Calculated properties

## bismuth copper oxide (BiCuO4) (#65), +1% (001) biaxial strain
r2SCAN meta-GGA results
first-shell O bond distance (max.): 2.386 Å
(001) out-of-plane strain: -0.808 %

## barium zinc oxide (BaZnO2) (#63)
r2SCAN meta-GGA results
first-shell O bond distance (max.): 2.010 Å

## orthorhombic tridymite (SiO2) (#20), -0.5% (001) biaxial strain
HSE06 hybrid DFT results
first-shell O bond distance (max.): 1.610 Å

## Sr2SnO4 (Cmce), -1% biaxial strain in the (100) plane
HSE06 hybrid DFT results
first-shell O bond distance (max.): 2.048 Å
(100) out-of-plane strain: 0.806 %

## potassium gold oxide (KAuO2) (#63)
r2SCAN meta-GGA results
first-shell O bond distance (max.): 2.010 Å

## magnesium zinc oxide (MgZnO2) (#59), +1.5% (100) biaxial strain
r2SCAN meta-GGA results
first-shell O bond distance (max.): 2.155 Å
(100) out-of-plane strain: -0.918 %

## Ta2O5 (Pmmn), +1% uniaxial strain along [001]
r2SCAN meta-GGA results
first-shell O bond distance (max.): 2.195 Å
average transverse strain: -0.194 %

## scandium oxide (ScO2) (#12), uniaxial strain ε = +3% along [100]
HSE06 hybrid DFT results
first-shell O bond distance (max.): 2.163 Å
average transverse strain: -0.934 %

## orthorhombic InLaO3 (#62), uniaxial strain ε = -1.5% along [100]
r2SCAN meta-GGA results
first-shell O bond distance (max.): 2.496 Å
average transverse strain: 0.539 %

## Ca4OS3 (Pmn21)
HSE06 hybrid DFT results
first-shell O bond distance (max.): 2.337 Å

## TlMoOCl4 (#5), -1.5% (100) biaxial strain
r2SCAN+rVV10 results
first-shell O bond distance (max.): 1.694 Å
(100) out-of-plane strain: 1.656 %

## beta-Ga2O3, uniaxial strain ε = +1% along [010]
r2SCAN meta-GGA results
first-shell O bond distance (max.): 2.089 Å
average transverse strain: -0.273 %

## Nb2O2IBr3 (#1), uniaxial strain ε = +3% along [010]
r2SCAN+D3(BJ) results
first-shell O bond distance (max.): 2.053 Å
average transverse strain: -0.836 %

## gallium tantalum oxide (GaTaO4) (#65)
HSE06 hybrid DFT results
first-shell O bond distance (max.): 2.059 Å

## Bi2GeO5 (#36), +3% (001) biaxial strain
r2SCAN meta-GGA results
first-shell O bond distance (max.): 2.869 Å
(001) out-of-plane strain: -0.877 %

## BaSrCu3O5 (Amm2)
r2SCAN meta-GGA results
first-shell O bond distance (max.): 1.996 Å